Simulation summary

Measurements on unstrained BN (hexagonal, P63/mmc) find a band gap of 6.0 eV (direct). Within B3LYP, w-BN (space group P63mc) (-2.4% uniaxial strain along [1-100]) is found to have a computed band gap of 7.2 eV.
SrScSb (space group I4/mmm, no. 139) was studied in DFT (r2SCAN), where its density of states within about 0.2 eV of the Fermi level equals 1.122 states/eV per atom.
As measured, K3P (P63/mmc) has a = 5.69 Å (hexagonal). Within hybrid DFT (HSE06), K3P (space group P63/mmc, no. 194) is found to have a lattice constant a of 5.693 Å, a lattice constant c of 10.07 Å, a density of 1.742 g/cm³ and a mean distance to the nearest neighbour of 3.304 Å.
Within r²SCAN+rVV10+SOC, Zr3Au2Cd (space group P4/mmm) is found to have a density of states within about 0.2 eV of the Fermi level of 0.961 states/eV per atom.
Within MACE-MPA-0 (machine-learned potential), In2GaAl2P3Sb2 (space group Cm) is found to have a formation energy of -0.3 eV per atom.
Zr3Ga (space group Pm-3m, no. 221) (cell parameters taken from Zr3Sn) was studied in SCAN+rVV10, where its density of states within about 0.2 eV of the Fermi level equals 0.792 states/eV per atom and its mean Fermi velocity equals 3.389 10⁵ m/s.
Within DFT (r2SCAN), Mg3HgRhNi (space group C2) is found to have a longitudinal speed of sound in a polycrystal of 3.657 km/s, a transverse speed of sound in a polycrystal of 2.061 km/s and an elastic Debye temperature of 260.9 K.
Within DFT-PBEsol, PtS (space group P42/mmc) is found to have a bulk modulus of 149 GPa.
Within GW (G0W0 from HSE06), NBrCl (space group P-1) (+2.4% biaxial strain in the (100) plane) is found to have a computed smallest direct gap of 5.076 eV.
Within DFT (r2SCAN), NaAuTe (space group P63mc, no. 186) is found to have a formation energy of -0.6 eV per atom.
RbIrS2 (space group P-3m1, no. 164) was studied in PET-MAD-S 1.6 (machine-learned potential), where its volume equals 21 Å³ per atom.
LiHg2TlSe4 (space group I-42m, no. 121) was studied in TM, where its volume equals 28 Å³ per atom.
Li2CaCl2Br2 (space group Cmmm, no. 65) was studied in DFT (LDA), where its electron effective mass equals 0.43 electron masses.
NbIO4F2 (space group P1, no. 1) was studied in rVV10, where its mean distance from Nb to its 4 nearest neighbours equals 1.935 Å.
Within hybrid DFT (HSE06), Nb3Mo3Ge2Si (space group P-62m, no. 189) is found to have a volume of 16 Å³ per atom.
AgAlB4 (space group P6/mmm, no. 191) was studied in DFT-PBEsol, where its lowest optical phonon at the zone centre (negative if imaginary) equals -73.14 cm⁻¹.